Task: estimate the r²SCAN+rVV10 result for ClF<sub>3</sub>/a-SiO<sub>2</sub> with 4.1 surface OH groups per nm² (intact molecule, surface coverage 0.69 nm^-2) (remark: one small patch, and a learned potential made the glass; the surface is metastable, as it has a lower form).
Answer: shortest hydrogen bond donated by surface O-H groups, H···F distance 1.77 angstrom and largest change in d(Cl–F) from the free to the adsorbed molecule 0.084 angstrom